DFT results

When an O atom (bonded to 2 Ga and 1 Zn; to 3 Ga and 1 Zn without the defect; 2.49 Å from the defect) at an O vacancy holding one H (charge +1; as H on metal; the missing O was bonded to 1 In, 2 Ga and 1 Zn; nearest metals Ga at 1.8 Å, Ga at 2.1 Å, In at 2.2 Å, Zn at 2.4 Å and Zn at 3.6 Å) in amorphous In-Ga-Zn oxide (In:Ga:Zn = 1:2:1) is calculated with r²SCAN (remark: such values missed their lab check; a learned potential made the glass), the ¹⁷O quadrupole coupling C_Q (eQV_zz/h) is -5.53 MHz and the electric-field-gradient (EFG) asymmetry η is 0.59.
We ran HSE06 on r²SCAN geometries on an O atom (bonded to 3 In and 1 Zn at 1.94 to 2.27 Å) in non-crystalline InGaZnO<sub>4</sub> (defect-free, quenched sample 3) (remark: such values missed their lab check; a learned potential made the glass; the sign means little, as η is near 1) and found that its ¹⁷O quadrupole coupling C_Q (eQV_zz/h) is -1.91 MHz.
We ran HSE06 on r²SCAN geometries on an O atom (bonded to 1 In, 1 Ga and 1 Zn; 3.70 Å from the defect) at an O vacancy (charge 0; the missing O was bonded to 1 In, 1 Ga and 1 Zn; nearest metals Ga at 1.4 Å, In at 1.8 Å, Zn at 2.0 Å, In at 3.6 Å and In at 3.8 Å) in amorphous phase of In-Ga-Zn-O with 2:1:1 cation stoichiometry (remark: such values missed their lab check; a learned potential made the glass) and found that its ¹⁷O quadrupole coupling C_Q (eQV_zz/h) is 4.30 MHz.
When an O atom (bonded to 1 In, 1 Ga and 2 Zn; 3.21 Å from the defect) at an O vacancy holding two H (charge 0; as two H on metals; the missing O was bonded to 1 In, 1 Ga and 2 Zn; nearest metals In at 1.9 Å, Zn at 2.4 Å, Zn at 2.4 Å, Ga at 2.7 Å and Zn at 3.4 Å) in amorphous phase of In-Ga-Zn-O with 1:1:2 cation stoichiometry is calculated with r²SCAN (remark: such values missed their lab check; a learned potential made the glass; includes a lasting rearrangement of the glass), the ¹⁷O quadrupole coupling C_Q (eQV_zz/h) is 3.05 MHz and the electric-field-gradient (EFG) asymmetry η is 0.69.
We ran HSE06 on r²SCAN geometries on an O atom (bonded to 1 In and 2 Zn at 1.93 to 2.04 Å) in amorphous In-Zn oxide (In:Zn = 1:1) (defect-free, quenched sample 4) (remark: such values missed their lab check; a learned potential made the glass) and found that its ¹⁷O quadrupole coupling C_Q (eQV_zz/h) is 4.19 MHz.
When an O atom (bonded to 3 Ga; 3.43 Å from the defect) at an O vacancy (charge +2; the missing O was bonded to 3 Ga; nearest metals Ga at 2.1 Å, Ga at 2.6 Å, Ga at 2.7 Å, Ga at 3.1 Å and Ga at 3.4 Å) in amorphous In-Ga-O with In:Ga = 1:5 is calculated with HSE06 on r²SCAN geometries (remark: such values missed their lab check; a learned potential made the glass; includes a lasting rearrangement of the glass; the sign means little, as η is near 1), the ¹⁷O quadrupole coupling C_Q (eQV_zz/h) is -3.90 MHz.
When an O atom (bonded to 1 Ga and 2 Zn; 2.81 Å from the defect) at interstitial H (charge -1; as a hydroxyl; nearest metals Zn at 2.4 Å, Ga at 2.5 Å, Zn at 3.0 Å, In at 3.2 Å and Ga at 3.3 Å) in amorphous In-Ga-Zn oxide (In:Ga:Zn = 4:2:3) is calculated with LAK on r²SCAN geometries (remark: such values missed their lab check; a learned potential made the glass; it may ionize in a larger cell; metals trap two of the electrons, and in HSE06 such forms are almost never as stable as charge +1; includes a lasting rearrangement of the glass), the ¹⁷O quadrupole coupling C_Q (eQV_zz/h) is 4.65 MHz.
When an O atom (bonded to 1 Ga and 3 Zn at 1.89 to 2.02 Å) in amorphous Ga-Zn oxide (Ga:Zn = 1:2) (defect-free, quenched sample 1) is calculated with HSE06 on r²SCAN geometries (remark: such values missed their lab check; a learned potential made the glass), the ¹⁷O quadrupole coupling C_Q (eQV_zz/h) is 3.02 MHz.
When an O atom (neighbours Zn at 2.02 Å (which has 4 O), In at 2.15 Å (5 O), In at 2.17 Å (5 O), In at 2.22 Å (6 O); H at 2.26 Å; 2.26 Å from the defect) at interstitial H (charge -1; as H on metal; nearest metals In at 1.7 Å, In at 2.2 Å, Zn at 2.3 Å, Zn at 3.4 Å and In at 3.5 Å) in amorphous phase of In-Ga-Zn-O with 10:1:1 cation stoichiometry is calculated with HSE06 on r²SCAN geometries (remark: such values missed their lab check; a learned potential made the glass; usually not the lowest form at this charge; includes a lasting rearrangement of the glass), the ¹⁷O quadrupole coupling C_Q (eQV_zz/h) is -2.66 MHz and the electric-field-gradient (EFG) asymmetry η is 0.09.
We ran HSE06 on r²SCAN geometries on an O atom (bonded to 2 In and 2 Ga at 1.87 to 2.42 Å) in amorphous phase of In-Ga-Zn-O with 3:1:2 cation stoichiometry (defect-free, quenched sample 7) (remark: such values missed their lab check; a learned potential made the glass; the sign means little, as η is near 1) and found that its ¹⁷O quadrupole coupling C_Q (eQV_zz/h) is -2.41 MHz.
We ran r²SCAN with semicore states on an O atom (bonded to 3 In and 1 Ga at 1.89 to 2.44 Å) in amorphous phase of In-Ga-Zn-O with 3:1:1 cation stoichiometry (defect-free, quenched sample 1) (remark: such values missed their lab check; a learned potential made the glass) and found that its ¹⁷O quadrupole coupling C_Q (eQV_zz/h) is 2.05 MHz.
We ran LAK on r²SCAN geometries on an O atom (bonded to 2 Ga and 1 Zn at 1.83 to 1.94 Å) in amorphous In-Ga-Zn oxide (In:Ga:Zn = 2:2:1) (defect-free, quenched sample 6) (remark: such values missed their lab check; a learned potential made the glass) and found that its ¹⁷O quadrupole coupling C_Q (eQV_zz/h) is 5.24 MHz.
We ran HSE06 on r²SCAN geometries on an O atom (bonded to 3 In; 3.66 Å from the defect) at an O vacancy holding one H (charge +1; as H on metal; the missing O was bonded to 4 In and 1 Zn; nearest metals Zn at 1.9 Å, In at 2.4 Å, In at 2.6 Å, In at 2.8 Å and In at 2.8 Å) in amorphous In-Zn-O with In:Zn = 5:1 (remark: such values missed their lab check; a learned potential made the glass) and found that its ¹⁷O quadrupole coupling C_Q (eQV_zz/h) is 5.97 MHz.
We ran LAK on r²SCAN geometries on an O atom (bonded to 3 Ga at 1.87 to 2.04 Å) in amorphous phase of In-Ga-Zn-O with 1:3:2 cation stoichiometry (defect-free, quenched sample 2) (remark: such values missed their lab check; a learned potential made the glass) and found that its ¹⁷O quadrupole coupling C_Q (eQV_zz/h) is 4.34 MHz.
We ran LAK on r²SCAN geometries on an O atom (bonded to 1 In and 2 Ga at 1.81 to 2.14 Å) in amorphous In-Ga-O with In:Ga = 3:1 (defect-free, quenched sample 3) (remark: such values missed their lab check; a learned potential made the glass) and found that its ¹⁷O quadrupole coupling C_Q (eQV_zz/h) is 3.77 MHz.
When an O atom (bonded to 3 Ga; 2.57 Å from the defect) at interstitial H (charge +1; as a hydroxyl; nearest metals Ga at 2.4 Å, Ga at 2.5 Å, Ga at 2.6 Å, Ga at 2.6 Å and Ga at 2.7 Å) in amorphous Ga2O3 is calculated with HSE06 on r²SCAN geometries (remark: such values missed their lab check; a learned potential made the glass), the ¹⁷O quadrupole coupling C_Q (eQV_zz/h) is 6.78 MHz.